## HfSiO4 in I41/amd, interstitial Ni
DFT-r2SCAN results
distance from the Ni atom to its nearest neighbour, O (charge +3): 1.83 Å
distance from the Ni atom to its nearest neighbour, O (charge +2): 1.93 Å
distance from the Ni atom to its nearest neighbour, O (charge +1): 1.89 Å
distance from the Ni atom to its nearest neighbour, O (charge -2): 1.97 Å
distance from the Ni atom to its nearest neighbour, O (charge -4): 2.06 Å

## anatase TiO2 in I41/amd, Ni on Ti's site
DFT-r2SCAN results
distance from the Ni atom to its nearest neighbour, O (charge +4): 1.79 Å
displacement of the Ni atom from the lattice site (charge +4): 0.27 Å